Compound & System & Functional & Remark & Excess stress per face along the cell's 5.06 Å edge (positive if tensile) [N/m] & Excess stress per face perpendicular to the cell's 5.06 Å edge (positive if tensile) [N/m] & Magnitude of the shear excess stress per face along the cell's 5.06 Å edge [N/m] \\
\hline
free-standing (001) slab of polar orthorhombic (Pca21) ZrO$_{2}$ with 2 cation layers & [001] polar axis, fluorine replacing oxygen 2 for 1, 2 O replaced per 27 Å² on each face, face polarity from the unrelaxed cut & r2SCAN+rVV10 & not checked against measurements; the film left that phase as it relaxed, and what it became depends on the search & -0.22 & -1.35 & 0.00 \\